Calculated properties

When a knocked-on tungsten atom in tungsten diselenide (2H polytype, bonded to 6 Se, 150-atom cell at 0 K, r2SCAN+rVV10 lattice, recoil about 3° off [10-10] and 65° from a bonded neighbour, impact parameter 1.5 Å to the W atom 2.9 Å ahead, single trajectory at 29.7 eV recoil energy) is calculated with r²SCAN molecular dynamics, the final number of selenium vacancies (V_Se) is 0.00, the final number of tungsten vacancies (V_W) is 1, the final N_int + N_off-site + N_antisite is 2, the number of same-species replacements is 0.00 and the distance between the initial and final positions of the primary knock-on atom (PKA) is 2.8 Å.

When a parallel bilayer of CdI2-type PbCl2 midway between AbC AbC and AbC BcA stacking (stacking listed bottom to top, anions in uppercase) is calculated with r²SCAN+rVV10 (remark: not checked against measurements), the energy difference ΔE from the AbC AbC configuration is 14.06 meV per unit cell and the interlayer spacing d (between the facing atomic planes) is 2.921 Å.

We ran DFT-r2SCAN on the F–La complex (F_O–La_Zr) in zircon-type ZrSiO₄ (charge 0, atom: F with 1 Si at 1.65 Å, 1 La at 2.41 Å and 1 Zr at 2.46 Å, part of the defect) and found that its QTAIM atomic charge of F in the ground state is -0.87 e.

We ran RPBE on r²SCAN geometries on the recoil ejection of Mo from the surface of monolayer of MoS2, with one top S in 16 missing (Mo knocked outward at 0° to the surface normal, starting 1.55 Å below the highest atom, 6 Mo-S bonds to the substrate, 1.40 nm² supercell at 0 K) (remark: not checked against measurements) and found that its unrelaxed removal energy of neutral Mo (all atoms fixed) is 13.12 eV.

We ran DFT-HSE06 on the Li–Mg complex (Li_Zn–Mg_Zn) in IGZO in P2/m, no. 10 (Ga/Zn row ordering, q = +1, S = 1, near-Cs symmetry) and found that its net unpaired spin on all gallium atoms combined is -0.03 electrons, its net unpaired spin on all indium atoms combined is -0.01 electrons, its net unpaired spin on all lithium atoms combined is -0.01 electrons, its net unpaired spin on all magnesium atoms combined is 0.00 electrons, its net unpaired spin on all oxygen atoms combined is 2.05 electrons and its net unpaired spin on all zinc atoms combined is 0.00 electrons.

We ran LAK on r²SCAN geometries on an O atom (of a hydroxyl; neighbours In at 2.20 Å (which has 6 O), In at 2.22 Å (6 O), In at 2.37 Å (6 O); H at 1.020 Å; 1.02 Å from the defect) at interstitial H (charge -1; as a hydroxyl; nearest metals In at 2.5 Å, In at 2.5 Å, In at 2.7 Å, Zn at 2.8 Å and In at 2.9 Å) in amorphous oxide of In and Zn in the atomic ratio 1:1 (remark: such values missed their lab check; a learned potential made the glass; it may ionize in a larger cell; metals trap two of the electrons, and in HSE06 such forms are almost never as stable as charge +1) and found that its C_Q (e²qQ/h) of ¹⁷O is -4.86 MHz and its electric-field-gradient (EFG) asymmetry η is 0.21.

We ran HISS on Y replacing Zr in monoclinic zirconia in P2₁/c, no. 14 (total magnetization (μB): 1 for q = 0, 0 for q = -1) (remark: the same atoms are lower as another defect; the host itself traps this carrier about as well; this method missed its lab check) and found that its charge-state transition level (0/-1) referenced to the VBM is 1.05 eV and its charge-state transition level (0/-1) under the CBM is 5.08 eV.

When Al(CH₃)(ads) on (Al,Rh)-terminated RhAl(110) with Cl preadsorbed at 4.0 nm⁻² (slab area 1.01 × 10⁻¹⁴ cm² per cell) is calculated with r²SCAN+rVV10//rev-vdW-DF2 (remark: the same calculation in rev-vdW-DF2 missed its lab check on clean surfaces), the E_form (ref. Al(s), CH₄(g), H₂(g)) is -0.77 eV and the adsorption energy relative to that on the clean surface (positive = destabilized) is 0.25 eV.

We ran DD-PBE0 on HSE06 geometries on the Ga–Ti complex (Ga_Si–Ti_Si) in 4H-silicon carbide in P6₃mc, no. 186 (4H polytype, charge 0, spin 1/2, on the hexagonal site of Si and the quasi-cubic site of Si, about Cs symmetry, nucleus: Ti with 4 C at 1.97 to 2.01 Å, part of the defect, 3.7 Å from the atom with the most spin) (remark: probably depends on the cell's size) and found that its atomic spin population (Voronoi partitioning) is 0.000 electrons.

When a Ga atom (bonded to 5 O; to 4 O without the defect; 2.57 Å from the defect) at interstitial H (charge -1; as a hydroxyl; nearest metals Zn at 2.3 Å, Zn at 2.5 Å, Ga at 2.6 Å, Ga at 2.6 Å and Zn at 2.7 Å) in a-InGaZnO (In:Ga:Zn = 1:3:6) is calculated with HSE06 on r²SCAN geometries (remark: such values missed their lab check; a learned potential made the glass; it may ionize in a larger cell; metals trap two of the electrons, and in HSE06 such forms are almost never as stable as charge +1), the ⁷¹Ga QCC (C_Q) is -14.6 MHz.

When GaP (F-43m) with C on 3.12% of the P sites (7.7×10²⁰ cm⁻³) (periodic array of neutral dopants, at the undoped r2SCAN lattice, no spin-orbit coupling) is calculated with DFT-r2SCAN (remark: not checked against measurements), the EV − EF is 0.208 eV and the Fermi level position below the conduction band minimum is 2.063 eV.

When B replacing La in rhombohedral lanthanum aluminate (Δμi = 0 for all elements, relative to the elemental phases) is calculated with DFT-HSE06 (remark: a hybrid suits this metal reservoir poorly; not checked against measurements), the formation energy at the VBM for charge state -2 is 15.87 eV.

When near-interface Se_Si in the SiO₂/Si(001) system (3.7 Å on the silicon side of interface no. 1) is calculated with HISS (remark: one site in one model; shallow levels aren't counted), the ground-state charge state in the p-type limit (EF at the Si VBM) is 2 e and the stable charge state at the Si CBM is 0.00 e.

We ran DD-RSH-CAM on Mo replacing Mg in magnesium cadmium telluride (Mg₃CdTe₄) in P-43m, no. 215 (alloy with an ordered atomic arrangement) and found that its q_max (stable charge states) is 2 e and its lowest stable charge state is -1 e.

We ran rev-vdW-DF2 on the band of the antisymmetric C-H stretch of CH2 bonded to C and N (mixed with the C-H stretch of CH3 bonded to N; 2 modes per cell) at the reacting site after the step N-Hf(NH2)(NEtMe)2* + NH3 → N-Hf(NH2)2(NEtMe)* + HNEtMe (earlier: Hf(NEtMe)4 binds at N-H and loses NEtMe as HNEtMe, then NH3 replaces the grafted group's NEtMe with NH2, releasing HNEtMe) on NH₂/NH-terminated β-Si₃N₄(0001) (6.0 NH₂ nm⁻², 6.0 NH nm⁻²) (computational cell 1.5 nm² in area) (remark: such values missed their lab check in r2SCAN+rVV10; the product may have lower forms) and found that its harmonic band position averaged over modes with intensities as weights is 2818 cm⁻¹.

When the reaction Ru(C6H6)(chd)* → Ru(cyclo[CCHCHCHCHCH])(chd)* + H* on Al-terminated RuAl(100) precovered with 22.3 Ru per nm² (1.61 nm² cell, chd: 1,3-cyclohexadiene) is calculated with r²SCAN+rVV10//rev-vdW-DF2 (remark: the same calculation in rev-vdW-DF2 missed its lab check on clean surfaces' barriers; the barrier may be far too high, as the path may not begin at the reactant's lowest pose; the program warned about an electronic state; the search may have missed a lower arrangement of the layer; a lower path, on which other bonds change too, may exist; the barrier may be too low, as DFT didn't follow the whole path; it binds differently on the clean surface), the ΔEa,app (covered − clean), with gas-phase reference states is -5.68 eV.

We ran HSE06 + transition-state theory with a kT/h prefactor on a •N≡Ga2Al center near the Si₃N₄ interface with polar Al₀.₂₅Ga₀.₇₅N surfaces (0.9 Å into the Al0.25Ga0.75N from interface 2, the N face, (000-1), of Al0.25Ga0.75N against Si3N4, total charge 0, reaction: N-H + H′2 → N-H′ + HH′) (remark: one path at one site in one model; not checked against measurements) and found that its log10 of the ZPE-corrected forward rate constant in s⁻¹ at 125 °C is -12.5, its log10 of the ZPE-corrected forward rate constant in s⁻¹ at 400 °C is -1.9, its common logarithm of the zero-point-corrected back-reaction rate in s⁻¹ at 125 °C is -12.5 and its common logarithm of the zero-point-corrected back-reaction rate in s⁻¹ at 400 °C is -1.9.

We ran PBEsol on HSE06 geometries on Co replacing Al in corundum (alumina) (charge +1, spin 1/2, about C3 symmetry, nucleus: O with 1 Co at 1.86 Å and 3 Al at 1.88 to 2.04 Å, 1.86 Å from the atom with the most spin, mean of 3 alike) and found that its ¹⁷O isotropic hyperfine coupling constant is -4.15 MHz, its uniaxial hyperfine constant b of the oxygen-17 nucleus (A∥ = a + 2b) is -11.8 MHz, its quadrupolar coupling constant χ of oxygen-17 is -5.13 MHz and its atomic spin population (Voronoi partitioning) is 0.054 electrons.

When the etch step (*Ge)2(*GeI)GeI + HI(g) → (*Ge)(*GeI)GeI2 + *GeH (HI breaking the Ge-Ge back bond) on (100) germanium with a 2×1 dimer reconstruction and every dimer atom singly I-terminated (simulation box with 1.28 nm² in-plane area) is calculated with r²SCAN+rVV10 (remark: this method missed its lab check on barriers; a higher saddle may lie on the way; a lower path may exist), the Ea (from the adsorbed state) is 2.47 eV, the saddle-point energy relative to the separated-reactant asymptote is 2.24 eV, the activation energy of the reverse reaction is 1.16 eV and the largest energy rise from any state to a later one on the reaction profile (overall barrier) is 2.47 eV.

When an O atom (bonded to 3 Si at 1.75 to 1.86 Å; 4.3 Å from the defect's centre; 0.1 Å into the amorphous SiO2 from the Si/SiO2 interface at the channel's lower face) at an O vacancy (charge +2; 1.7 Å into the amorphous SiO2 from the SiO2/Hf0.5Zr0.5O2 interface nearest the channel's lower face) in a stack of Hf₀.₅Zr₀.₅O₂/SiO₂/(001) Si heterostructure is calculated with HSE06 ΔSCF (remark: atoms' shifts narrowly missed their lab check; one small model of the interface), the change in the same atom's O 1s binding energy on introducing the defect is 2.24 eV.

We ran DFT-HSE06 on the Se–H complex (Se_Si–Hᵢ) in silicon (charge 0, spin 1/2, about C3v symmetry, nucleus: Si with 4 Si at 2.35 to 2.36 Å, 5.84 Å from the atom with the most spin, mean of 3 alike) (remark: the cell is far too small for this state) and found that its atomic spin population (Voronoi partitioning) is 0.004 electrons, its PAW-sphere s spin population of the atom is 0.002 electrons and its site-projected net spin of p character (PAW sphere) is 0.001 electrons.

When an O atom (bonded to 3 In; 3.77 Å from the defect) at interstitial H (charge -1; as H on metal; nearest metals In at 1.8 Å, Zn at 2.2 Å, In at 2.8 Å, In at 3.2 Å and In at 3.2 Å) in a-InGaZnO (In:Ga:Zn = 10:1:1) is calculated with DFT-r2SCAN (remark: such values missed their lab check; a learned potential made the glass; usually not the lowest form at this charge; includes a lasting rearrangement of the glass), the C_Q (e²qQ/h) of ¹⁷O is 4.35 MHz and the electric-field-gradient (EFG) asymmetry η is 0.27.

We ran DFT-PBEsol on a Mo_Al substitutional defect at the Σ5 (310)[001] symmetric tilt GB in CuAl₂ (θ) (one solute per 0.91 nm² of boundary area) (remark: not checked against measurements) and found that its change in Griffith work of interfacial separation per solute atom (Rice-Wang, negative if embrittling), solute kept at the site where cleavage finds it is 0.90 eV.

When the gas-phase abstraction Al(C2H5)3 + CF3 → Al(CH3CH)(C2H5)2 + CHF3 is calculated with ωB97X-D3(BJ), the Hirshfeld charge of Al in the first product is 0.53 e, the length of the newly formed C–H bond in the second product is 1.10 Å, the MBO of the newly formed C–H bond in product 2 is 0.99 and the Hirshfeld charge of the carbon atom in the second product is 0.21 e.

When the reaction Ir(CH2CHCH2)3* → Ir(CH2CHCH2)2(CH2CCH2)* + H* on Ir(111) precovered with 5.6 NH per nm² (1.61 nm² cell) is calculated with rev-vdW-DF2 (remark: this method missed its lab check on clean surfaces' barriers; the layer has a lower arrangement that the search missed; the search may have missed a lower arrangement of the layer), the activation energy (Ea) relative to the adsorbed reactant state is 0.88 eV.

When the reaction GeH3SiH3(g) + H* → GeH3* + SiH4(g) (exchange with a surface group; the two bonds swap partners) at a surface Sn atom next to Ge on Ge(001)-(2×1)-H surface (slab model with a 2.56 nm² lateral cell) is calculated with r²SCAN+rVV10 (remark: not checked against measurements; the path's product lies well above the lowest), the reaction energy after desorption of the gaseous product, relative to the separated reactants is 0.57 eV, the reaction energy ΔE, separated reactants → adsorbed products (before desorption) is 0.42 eV and the desorption energy of the gas-phase product is 0.15 eV.

When an O atom (neighbours Zn at 1.91 Å (which has 4 O), Zn at 2.01 Å (4 O), In at 2.30 Å (6 O)) in amorphous In-Zn oxide (In:Zn = 2:1) (defect-free, quenched sample 5, 1 eV broadening, energy scale calibrated to ZnO's measured peak) is calculated with r²SCAN with a full core hole (remark: not checked against measurements; a learned potential made the glass), the O K-edge σ_abs at peak 1 of 3 is 1.13 Mb, the absolute height of the 2nd of 3 peaks in the oxygen K-edge absorption spectrum is 0.72 Mb and the oxygen K-edge X-ray absorption cross section at peak 3 of 3 is 0.38 Mb.

We ran DFT (LDA) on monoclinic (P21/c) ZrO2 with La on 6.25% of the cation sites and W on 3.12% of the cation sites (stress-free, one quasi-random Zr29La2WO64 cell) (remark: not checked against measurements) and found that its total energy relative to the ferroelectric orthorhombic phase (Pca21) is -18.9 meV per formula unit.

When the Mg–Li complex (Mg_Si–Liᵢ) in α-quartz silica (charge 0, spin 1/2, about C1 symmetry, nucleus: Si with 4 O at 1.59 to 1.67 Å, 1.67 Å from the atom with the most spin) is calculated with DD-PBE0 on HSE06 geometries, the atomic spin population (Voronoi partitioning) is -0.008 electrons.

When InAlP₂ (P-4m2) doped with germanium to 6.8×10²⁰ cm⁻³ (6.25% of the indium sites) (ordered alloy, neutral dopants in a periodic supercell, undoped r2SCAN lattice parameters, without SOC) is calculated with TASK on r²SCAN geometries (remark: not checked against measurements), the conduction band velocity renormalization v/v_undoped at the nominal Fermi level for one electron per dopant (corrected for Brillouin-zone folding) is 0.97, the Bloch character of the unfolded conduction band at the filling level for one electron per dopant atom is 95 %, the Ge-projected weight of the conduction band at the EF expected for one electron per dopant is 4.5 % and the conduction-band character from the original atom on the dopant site before substitution, at the one-electron-per-dopant Fermi level is 2.7 %.

When the gas-phase protolysis NbF2I3 + HI → NbFI4 + HF is calculated with PW6B95-D3(BJ)//ωB97X-D3(BJ) (remark: the same calculation in ωB97M-V missed its lab check on transition metals' reaction enthalpies), the heat of reaction ΔH at 298 K is 33.1 kJ mol⁻¹.

When the gas-phase reaction SiClI₂CH₃ + HI → SiClI₃ + CH₄ is calculated with ωB97X-D3(BJ), the internuclear separation of the reacting Si–C bond in the first reactant is 1.85 Å, the MBO of the reacting Si–C bond in reactant 1 is 1.19, the Hirshfeld partial charge on the Si atom of the first reactant is 0.27 e, the length of the reacting H–I bond in the second reactant is 1.61 Å and the H–I Mayer bond order in the second reactant (reacting bond) is 0.99.